Computed values

Task: estimate the RPBE//r2SCAN+rVV10 result for the reaction HF(g) → F(surface) + 1/2 H2(g) on F-covered AlN(10-10) at a coverage of 6.5 F atoms/nm², starting from the clean surface (surface unit cell of 0.93 nm²) (remark: not checked against measurements; a rebuilt layer, which a real surface needn't reach).
Answer: average reaction energy from zero to this coverage -1.31 eV

Q: What does r2SCAN on r2SCAN+rVV10 geometries give for a C atom (in C8H18MoN2; bonded to N and 3 C; C-N 1.44 Å, C-C 1.53 Å) of the adsorbed product of the step O-H* + O-Mo(NtBu)2(NMe2)* → (O)2Mo(NtBu)2* + HNMe2 (earlier: Mo(NtBu)2(NMe2)2 binds at O-H and loses NMe2 as HNMe2) on a-SiO2 functionalized with OH at 4.1 groups/nm² (0.69 nm⁻² coverage) (remark: one small patch, and a learned potential made the glass; the surface is metastable, as it has a lower form; the product may have lower forms)?
A: The ground-state q_Bader(C) is 0.43 e, the C Bader charge (core-hole state, incl. hole charge) is -0.65 e and the core-hole-induced increase in the adsorbate's Bader electron count (overestimates CT) is 0.14.

Q: What does r2SCAN+rVV10 give for SrSnO3 in its perovskite form ((111) epilayer with -2% biaxial strain, sp. gr. P21/c) (remark: not checked against measurements)?
A: The strain energy relative to the unstrained cell is 53.6 meV per formula unit and the mean in-plane stress σ_∥ (tension positive) is -6.7 GPa.

Task: estimate the binary-encounter-Bethe (BEB) theory on Hartree-Fock orbitals with an ωB97M-V threshold result for gaseous Al(NEtMe2) (name: (ethyldimethylamine)aluminium) (remark: not checked against measurements).
Answer: k_ion (Maxwellian electrons, k_BT = 2 eV) 8e-15 m³/s, k_ion (Maxwellian electrons, k_BT = 3 eV) 2.3e-14 m³/s, k_ion (Maxwellian electrons, k_BT = 5 eV) 6.7e-14 m³/s and k_ion (Maxwellian electrons, k_BT = 10 eV) 1.9e-13 m³/s

Task: estimate the r2SCAN result for an O atom (bonded to 1 In and 2 Ga; to 3 In and 1 Ga without the defect; 2.45 Å from the defect) at an O vacancy holding one H (charge -1; as H on metal; the missing O was bonded to 3 In and 1 Ga; nearest metals In at 1.7 Å, Ga at 2.2 Å, In at 2.2 Å, Ga at 2.5 Å and Ga at 3.5 Å) in a-InGaO (In:Ga = 2:1) (remark: not checked against measurements; a learned potential made the glass; metals trap two of the electrons, and in HSE06 such forms are almost never as stable as charge +1; without the cell's charged background, about 0.2 eV higher per unit of positive charge; with the core hole its sign may differ).
Answer: ΔE_B(O 1s, initial state) with respect to the pristine-film O average -0.32 eV and initial-state ΔBE(O 1s) vs. the same atom without the defect -0.19 eV

Task: estimate the transition-state theory on optB88-vdW//r2SCAN+rVV10 result for the reaction Hf(NMe2)4 → HfC8H24N4(H)* (in which the surface's O-H bond parts, with what it took from the surface in brackets; Hf(NMe2)4 = tetrakis(dimethylamido)hafnium) at a full inhibitor layer of pivalic acid (bound by tBuCOOH + OH* → C5H9O2* + H2O; 3.3 per nm²), less one molecule per cell, on amorphous HfO2 with 6.7 OH per nm² (1.19 nm² cell, gas at 10 Pa) (remark: not checked against measurements; an unconfirmed saddle; one patch of a glass that a learned potential made; with estimated vibrations).
Answer: log10 of the first-order rate constant for reaction of the adsorbed species, in s⁻¹, at 250 °C 2.8

Q: What does scalar-relativistic r2SCAN give for a neutral Ne atom interacting with a neutral W atom in vacuum (lowest-energy spin-unrestricted solution found)?
A: The number of unpaired electrons (n_α − n_β) at r = 1.2 Å is 0.00, the number of unpaired electrons (n_α − n_β) at r = 1.3 Å is 4, the number of unpaired electrons (n_α − n_β) at r = 1.4 Å is 4, the number of unpaired electrons (n_α − n_β) at r = 1.5 Å is 4, the number of unpaired electrons (n_α − n_β) at r = 1.6 Å is 4 and the number of unpaired electrons (n_α − n_β) at r = 1.8 Å is 4.

Q: What does r2SCAN give for an In atom (bonded to 5 O; 3.73 Å from the defect) at interstitial H (charge -1; as H on metal; nearest metals Ga at 1.6 Å, In at 2.6 Å, Zn at 2.7 Å, In at 3.4 Å and Ga at 3.6 Å) in InGaZnO4 (amorphous, low density, 4.75 g/cm³) (remark: such values missed their lab check, which had only other elements; a learned potential made the glass; usually not the lowest form at this charge)?
A: The quadrupole coupling constant C_Q of ¹¹⁵In is -161 MHz and the asymmetry parameter of the nuclear quadrupole interaction is 0.64.

Task: estimate the HSE06 result for an O vacancy with added H near the interface of amorphous Al2O3 on amorphous SiO2 (1.2 Å into the amorphous Al2O3 from interface 1) (remark: one site in one model; a nearby site is lower; a lower state of another sort isn't counted; includes a wider rearrangement of the stack; a lower structure may be missing; not checked against measurements).
Answer: H binding energy relative to interstitial H 2.1 Å into a-Al2O3, positive if bound, E_F at midgap of a-Al2O3 0.66 eV

Task: estimate the LC-ωPBE-D3(BJ)/SMD//B3LYP-D4 result for attack of H2O2 on the oxidized tantalum nitride surface model TaO(OH)2-NHTaO(OH)2 in water that cleaves Ta–N and leaves O–O intact (3 additional explicit waters, etchant concentration 1 mol/L, via initial coordination of the entering group to the metal) (remark: this method missed its lab check; includes the metal's uptake of water; the metal may hold too few waters; forms with a further bridge, which can be much lower, were left out).
Answer: Gibbs free energy of the reactant complex relative to the separated reactants at 25 °C -81.0 kJ/mol, ΔG‡(TS1) vs. separated reactants (Ta–O formation, 25 °C) -79.5 kJ/mol, ΔG for forming the first intermediate, with the bond unbroken and a new non-water ligand on the metal, from the separate reactants at 25 °C -89.5 kJ/mol, G(TS2, 2 H transfers) − G(separated reactants) at 25 °C -90.7 kJ/mol, Gibbs free energy change at 25 °C from the separated reactants to the second intermediate, with the bond intact and a new non-water ligand on the metal center -98.8 kJ/mol and Gibbs free energy change from the separated reactants to the product complex at 25 °C -131.8 kJ/mol

Q: What does rev-vdW-DF2 give for C at the coincidence interface between Ir(111) and bilayer graphene (one solute atom per 0.83 nm², matched at 13:16 surface cells, rotated by 13.9°, graphene strained by -0.5% and -0.5%) (remark: not checked against measurements; an idealized interface, with no sites tried inside the graphene)?
A: The min E_seg vs. interstitial solute in bulk Ir (E_seg < 0: segregation favored) is -2.02 eV.

Q: What does rev-vdW-DF2//r2SCAN+rVV10 give for the reaction H* + H* → H2(g) (recombinative desorption) at the two atoms of one dimer (Si-H and Si-H) on otherwise clean Si(001)-2×1 with one As atom at the nearest like top-layer site not bonded to the site (surface cell area 2.36 nm²) (remark: not checked against measurements)?
A: The energy change of reaction, final state = separated products is 1.87 eV, the ΔE(ads. products), pre-desorption reaction energy is 1.80 eV and the energy cost of desorbing the gaseous product from the surface is 0.07 eV.

Q: What does rev-vdW-DF2 give for the H-elimination step cyclo[C(CC)CHCHCCHCH]* → cyclo[C(CC)CCHCCHCH]* + H* on an Ru(10-11) slab?
A: The length of the breaking C-H bond in the transition state is 1.67 Å, the rigid-slab imaginary frequency at the first-order saddle point, given as a positive number is 908 1/cm, the total net Bader charge of the adsorbed species in the TS geometry is -1.42 e and the ZPE correction to the forward barrier is -0.17 eV.

Q: What does LDA on r2SCAN+rVV10 geometries give for a shorted capacitor of tetragonal (P4mm) BaTiO3 (001) between SrO-ended SrVO3(001) electrodes (17 cation planes thick, ending in TiO2, cubic perovskite SrVO3 strained to fit the film, abrupt single-domain model) (remark: the same calculation in HSE06 missed its lab check; sensitive to spin; carriers spilled into the film in r2SCAN+rVV10, so barriers and fields reflect a pinned band edge, not the interface)?
A: The electron barrier Φ_e at the interface with negative bound polarization charge is 0.26 eV, the electron Schottky barrier height with polarization pointing toward the interface is -0.26 eV, the φ_Bp at the interface where P points from the electrode into the film is 1.50 eV and the Φ_p (P pointing toward the interface) is 2.02 eV.

Q: What does rev-vdW-DF2 give for the sublimation 1/2 Zn2(C6H12NS2)4(s) → ZnC12H24N2S4(g) (C6H12NS2 has SMILES CCN(C(=S)[S-])C(C)C) (crystal of discrete molecules packed in P21/c, 2 f.u. in the primitive cell) (remark: this method missed its lab check on differences between like compounds)?
A: The ZPE(gas) − ZPE(crystal) is -1.7 kJ/mol.

Q: What does RPBE//rev-vdW-DF2 give for the loss of one H atom from adsorbed BH3 to the Mo(111) surface, leaving BH2* and H* (remark: not checked against measurements)?
A: The reaction energy for separately adsorbed reactants and products is -0.27 eV.

Q: What does r2SCAN give for an In atom (bonded to 4 O; 2.84 Å from the defect) at interstitial H (charge +1; as a hydroxyl; nearest metals Ga at 2.5 Å, Zn at 2.6 Å, In at 2.8 Å, In at 2.8 Å and In at 3.0 Å) in amorphous InGaZnO_x (In/Ga/Zn molar ratio 2/2/1) (remark: not checked against measurements; a learned potential made the glass; without the cell's charged background, about 0.2 eV higher per unit of positive charge; with the core hole its sign may differ)?
A: The ΔE_B(In 1s, initial state) with respect to the pristine-film In average is 0.01 eV and the initial-state ΔBE(In 1s) vs. the same atom without the defect is 0.12 eV.

Task: estimate the HSE06 on r2SCAN+rVV10 geometries result for brookite TiO2 with 4 Ga for Ti and 2 O vacancies in 8 formula units (lowest-energy configuration found, zero stress) (remark: the same calculation in r2SCAN+rVV10 missed its lab check; the rutile cell is probably only metastable; these methods wrongly put other TiO2 phases below rutile; the brookite cell's phonons weren't tested).
Answer: E − E_rutile -183.6 meV per formula unit

Task: estimate the r2SCAN result for a substitutional indium impurity at the zinc site in wurtzite zinc oxide.
Answer: shortest In–O separation, defect charge +1 2.06 Å and In dopant offset from the lattice site at q = +1 0.01 Å

Task: estimate the LAK on r2SCAN geometries result for an O atom (bonded to 2 In and 2 Zn; 3.51 Å from the defect) at an O vacancy (charge +2; the missing O was bonded to 1 In and 3 Zn; nearest metals Zn at 2.4 Å, Zn at 2.4 Å, Zn at 2.4 Å, In at 2.6 Å and Zn at 3.1 Å) in amorphous InGaZnO_x (In/Ga/Zn molar ratio 1/1/4) (remark: such values missed their lab check; a learned potential made the glass; includes a lasting rearrangement of the glass).
Answer: C_Q(¹⁷O) 0.86 MHz

Q: What does r2SCAN+rVV10 give for tricarbonyl(1,3-cyclohexadiene)ruthenium adsorbed on amorphous Al2O3 with 7.2 OH per 100 Å² of surface (1.11 nm² surface unit cell) (remark: one patch of a glass that a learned potential made; the slab has a lower form)?
A: The dipole moment change per cell upon adsorption (positive end outward = positive) is 0.29 e Å, the shift in the adsorption energy due to zero-point vibrations is 0.02 eV and the ΔS_ads^harm at 250 °C, 1 bar is -199 J/(mol K).

Task: estimate the non-spin-polarized r2SCAN+rVV10//rev-vdW-DF2 result for the reaction CH3C(CH2)CH2* → tmm* + H* on Cu(111) (tmm: trimethylenemethane) (remark: the same calculation in rev-vdW-DF2 missed its lab check; these minima needn't be the lowest).
Answer: E_TS − E_min, with min the local minimum just before the transition state 0.956 eV and E_TS − E(local minimum just after the TS) 0.491 eV

Task: estimate the r2SCAN result for Ir (iridium) (space group Fm-3m) (tensile axis ∥ [110], all other σ_ij = 0) (remark: not checked against measurements; approximate; only a few wavevectors were tested).
Answer: true stress at the onset of the first instability (soft phonon mode) 28.7 GPa and nominal tensile strain at the onset of instability 7.5 %

Task: estimate the DLPNO-CCSD(T)/CBS//B3LYP-D4 plus ωB97M-V/SMD solvation with no outer waters and a literature proton hydration energy result for the deprotonation of [NbF4(OH)(H2O)] to [NbOF4(H2O)]⁻ and H⁺ in aqueous solution (remark: the same calculation in ωB97M-V/SMD missed its lab check; the method's mean absolute error on like measurements is 4.4 log units).
Answer: −log₁₀ K_a (T = 25 °C) -9.7

Task: estimate the ωB97X-D3(BJ) result for gaseous Se(CF3)2⁺ (doublet, cation of: bis(trifluoromethyl)selenium).
Answer: Hirshfeld charge on Se 0.55 e, Hirshfeld charge on each trifluoromethyl ligand 0.23 e, Hirshfeld spin density on Se 0.93 and Hirshfeld spin population on each trifluoromethyl ligand 0.03

Q: What does HSE06 give for a pair made of a substitutional arsenic impurity and a substitutional nitrogen impurity in C (carbon) (space group Fd-3m) (most favourable atomic arrangement for each defect charge) (remark: the pair may not be bound)?
A: The lowest principal value of the elastic dipole tensor for q = +2, E_F = E_VBM (positive = expansive) is 29.2 eV, the middle principal elastic dipole moment at charge +2, Fermi level at VBM (sign convention: positive expands the crystal) is 32.2 eV and the highest elastic dipole principal value for the defect with charge +2, Fermi level at the top of the valence band (expansion positive) is 32.2 eV.

Task: estimate the RPBE result for a substitutional sulfur impurity at the nitrogen site in osbornite (titanium nitride) (remark: not checked against measurements).
Answer: elastic dipole P, with P_ij = P δ_ij (positive for expansion of the host) 19.1 eV

Q: What does PBEsol (partly with r2SCAN force constants) + T-matrix and Boltzmann transport give for a substitutional phosphorus impurity at the magnesium site in rock-salt magnesium oxide (defect charge +3, concentration 1e20 cm⁻³, carrier-phonon scattering not included) (remark: the same calculation in r2SCAN missed its lab check on dopants that give free carriers; the defect's scattering is probably a little low)?
A: The mean phonon-defect scattering rate τ⁻¹ at 2 THz from the force-constant perturbation V_K alone is 0.95 ns⁻¹, the mean phonon-defect scattering rate τ⁻¹ at 3 THz from the force-constant perturbation V_K alone is 3.9 ns⁻¹, the mean phonon-defect scattering rate τ⁻¹ at 4 THz from the force-constant perturbation V_K alone is 12 ns⁻¹, the mean phonon-defect scattering rate τ⁻¹ at 6 THz from the force-constant perturbation V_K alone is 120 ns⁻¹, the mean phonon-defect scattering rate τ⁻¹ at 8 THz from the force-constant perturbation V_K alone is 130 ns⁻¹ and the mean phonon-defect scattering rate τ⁻¹ at 12 THz from the force-constant perturbation V_K alone is 210 ns⁻¹.

Task: estimate the r2SCAN+rVV10 result for monolayer Ga2Se3 in the α-In2Se3 structure (at -1% biaxial strain, in a form with sixfold metals and the middle anion centred (AbCaB), on the polar form's lattice) (remark: not checked against measurements).
Answer: E − E_polar 418.95 meV per 5-atom cell

Task: estimate the ωB97M-V//ωB97X-D3(BJ) result for gaseous GaH (name: gallium monohydride) (remark: not checked against measurements; more diffuse functions might bind the anion more).
Answer: AEA 0.05 eV and E(neutral) − E(anion) at the anion's equilibrium geometry 0.04 eV

Q: What does HSE06 on r2SCAN geometries give for an O atom (neighbours Ga at 1.82 Å (which has 4 O), Zn at 1.90 Å (4 O), Ga at 1.92 Å (3 O); 3.29 Å from the defect) at an O vacancy holding one H (charge -1; as H on metal; the missing O was bonded to 1 In and 2 Ga; nearest metals Ga at 1.7 Å, In at 1.8 Å, Ga at 2.3 Å, Ga at 3.2 Å and Ga at 3.3 Å) in amorphous InGaZnO_x (In/Ga/Zn molar ratio 1/4/1) (remark: such values missed their lab check; a learned potential made the glass; metals trap two of the electrons, and in HSE06 such forms are almost never as stable as charge +1)?
A: The C_Q(¹⁷O) is 4.68 MHz and the asymmetry parameter of the nuclear quadrupole interaction is 0.10.

Task: estimate the PBE0-D3(BJ)//ωB97X-D3(BJ) result for the gas-phase dissociative electron attachment e⁻ + MoO2Cl(OEt) → MoO2(OEt)⁻ + Cl (remark: not checked against measurements).
Answer: thermochemical onset at 0 K 2.61 eV